DFT results

compound; symmetry; system; method; remark; result
Fe3Co4; R-3m; -; LDA; -; "electronic density of states near the Fermi level (within about 0.4 eV) 1.072 states/eV per atom; spin polarization P close to the Fermi level -56.25 %; maximum atom-resolved spin moment 2.561 Bohr magnetons"
La3Pt3Ge; P-1; -; mBEEF; -; electronic density of states near the Fermi level (within about 0.4 eV) 0.717 states/eV per atom
VAu4; Fmmm; neutral H interstitial, 30-atom cell; LDA; -; "electronic density of states near the Fermi level (within about 0.4 eV) 0.663 states/eV per atom; total spin moment m_s of the cell 0.014 Bohr magnetons; maximum atom-resolved spin moment 1.494 Bohr magnetons"
Sr2Ga3; Cmcm; -; r2SCAN+SOC; -; electronic density of states near the Fermi level (within about 0.4 eV) 0.530 states/eV per atom
Fe4RhPt; #216; -; LDA (VWN); -; "electronic density of states near the Fermi level (within about 0.4 eV) 1.188 states/eV per atom; spin polarization P close to the Fermi level 23.79 %; maximum atom-resolved spin moment 2.273 Bohr magnetons"
AlB2-type titanium diboride; -; Cd substitutional on Ti, 1-in-8 replacement; LAK; -; electronic density of states near the Fermi level (within about 0.4 eV) 0.167 states/eV per atom
ordered Sn0.4Ge0.6; #8; As substitutional on Sn (site 1 of 4), 1-in-12 replacement; PBEsol; -; electronic density of states near the Fermi level (within about 0.4 eV) 0.179 states/eV per atom
CaIn6Sn; #123; -; PBEsol; doubtful; electronic density of states near the Fermi level (within about 0.4 eV) 0.431 states/eV per atom
Ti4RuNi3; #123; Pt substitutional on Ni (site 2 of 3), 1-in-12 replacement; GAM; -; electronic density of states near the Fermi level (within about 0.4 eV) 1.281 states/eV per atom
Ca2Zn4Al3Sn; #21; -; SG4; -; "electronic density of states near the Fermi level (within about 0.4 eV) 0.264 states/eV per atom; alloy formation enthalpy from the I4/mmm parent compounds CaZn2Al2 and CaZn2Sn2 -7.120 meV per atom"
CrAuSe4; #10; Mo substitutional on Cr, 1-in-4 replacement; PBEsol; -; "electronic density of states near the Fermi level (within about 0.4 eV) 0.348 states/eV per atom; spin polarization P close to the Fermi level 0.84 %; total spin moment m_s of the cell 1.97 Bohr magnetons; maximum atom-resolved spin moment 2.673 Bohr magnetons"
Ta5Mo4; P-3m1; V substituting for Ta (site 3 of 3), 1 in 20; r2SCAN+SOC; -; electronic density of states near the Fermi level (within about 0.4 eV) 0.800 states/eV per atom
Cu2Ti3CrS8; #166; Sb substitutional on S (next to 1 Cu and 3 Ti), 1-in-16 replacement; HSE06; not the ground state; "electronic density of states near the Fermi level (within about 0.4 eV) 0.176 states/eV per atom; maximum atom-resolved spin moment 2.988 Bohr magnetons"
Hf4Zr2CN5; #12; -; r2SCAN+SOC; -; electronic density of states near the Fermi level (within about 0.4 eV) 0.257 states/eV per atom
FeCo2NiSe6; #146; neutral Se monovacancy (site 2 of 2), 30-atom host supercell; TM; -; "electronic density of states near the Fermi level (within about 0.4 eV) 0.631 states/eV per atom; spin polarization P close to the Fermi level -4.61 %; total spin moment m_s of the cell 7.919 Bohr magnetons; maximum atom-resolved spin moment 2.202 Bohr magnetons"
MnFe2Rh9; #123; neutral Rh monovacancy (site 1 of 4), 48-atom host supercell; r2SCAN+rVV10; not the ground state; "electronic density of states near the Fermi level (within about 0.4 eV) 1.119 states/eV per atom; spin polarization P close to the Fermi level 12.52 %; maximum atom-resolved spin moment 3.937 Bohr magnetons"
Ta3Nb8; #12; -; r2SCAN; -; electronic density of states near the Fermi level (within about 0.4 eV) 1.357 states/eV per atom
Nb2PtNi; #139; -; r2SCAN+rVV10; -; electronic density of states near the Fermi level (within about 0.4 eV) 0.693 states/eV per atom
NiAs-type aluminum arsenide; -; Cu substitutional on Al, x_Cu = 8.33%; MN12-SX; -; electronic density of states near the Fermi level (within about 0.4 eV) 0.265 states/eV per atom
Ta3Nb2CrC6; #156; neutral Ta-on-Nb antisite defect (site 2 of 2), 48-atom host supercell; r2SCAN; -; "electronic density of states near the Fermi level (within about 0.4 eV) 0.306 states/eV per atom; spin polarization P close to the Fermi level -2.65 %; total spin moment m_s of the cell 8.885 Bohr magnetons; maximum atom-resolved spin moment 2.287 Bohr magnetons"
Hf2Ta3Si4; P21/c; neutral Si vacancy (next to 4 Hf, 1 Si and 4 Ta), 36-atom cell; PBEsol; -; electronic density of states near the Fermi level (within about 0.4 eV) 0.318 states/eV per atom
TaIrSi; #62; -; TASK; -; electronic density of states near the Fermi level (within about 0.4 eV) 0.224 states/eV per atom
Ag3SbTe4; #12; -; r2SCAN+D3(BJ); -; electronic density of states near the Fermi level (within about 0.4 eV) 0.419 states/eV per atom
Ta2W2Mo3P7; #156; -; vdW-DF; doubtful; electronic density of states near the Fermi level (within about 0.4 eV) 0.365 states/eV per atom